crystal, space group, case, theory, result
Hf₂NiGeSi, C2/m, -, BEEF-vdW, density of states within about 0.2 eV of the Fermi level 0.529 states/eV per atom
Ta₂NbMo₈, C2/m, "(001)-oriented surface, 20.5-Å-thick slab", MVS, theoretical band gap 0.00 eV